{"formula": "β-Si₃N₄", "case": "defect pair of a hydrogen interstitial defect and silicon-site aluminum, spin magnetic moments of 0 and 1 μB in charge states 0 and -1, respectively, metastable in charge state 0", "xc": "r²SCAN", "remark": "a lower electronic state was found; one charge is never the lowest (negative U); one vibration describes it poorly; such values missed their lab check", "Huang Rhys factor (charge 0, from the geometry of charge -1)": 14, "effective phonon energy (charge 0, along the 0/-1 configuration coordinate) [meV]": 323, "effective phonon energy (charge -1, along the 0/-1 configuration coordinate) [meV]": 59}